DFT results

Q: What does DFT (r2SCAN) give for Mo$_3$IrPt$_2$ [P2/m, No. 10]?
A: The cell parameter a is 4.901 Å, the b-axis length is 2.743 Å, the lattice parameter c is 13.37 Å, the ρ$_{calc}$ is 16.08 g/cm3, the mean distance to the closest neighbouring atom is 2.717 Å and the β angle of the conventional unit cell is 90.05 degrees.

Q: What does hybrid DFT (HSE06) give for CaRuO$_4$ [I4$_1$/amd, No. 141]?
A: The cell parameter a is 7.393 Å and the lattice parameter c is 6.525 Å.